{"compound": "Q³ α-cristobalite SiO2(101) surface (4.9 SiOH nm⁻²)", "system": "band of the Mo-Cl stretch of Cl bonded to Mo (mixed with the skeletal bend at Mo bonded to Cl and three O; one mode per cell) at the reacting site after the step O-SiMe3* + MoO2Cl2 → O-MoO2Cl* + SiMe3Cl (earlier: SiMe3(NMe2) binds at O-H and loses NMe2 as HNMe2), 1.6 nm² cell", "method": "PBEsol", "remark": "not checked against measurements; the product may have lower forms; less sure, as it couples to atoms that were held", "per-cell infrared absorption intensity for light polarized normal to the surface [km/mol]": 29}
{"compound": "clean Si(001)-2×1", "system": "band of the antisymmetric Ge-H stretch of GeH2 bonded to Ge and Si (one mode per cell) at the reacting site after the step Ge2H6(g) → Ge2H5* + H* (at neighbouring atoms of two dimers in one row (bare Si and bare Si)), 2.4 nm² cell", "method": "rev-vdW-DF2", "remark": "not checked against measurements; the product may have lower forms", "per-cell infrared absorption intensity for light polarized normal to the surface [km/mol]": 4.9}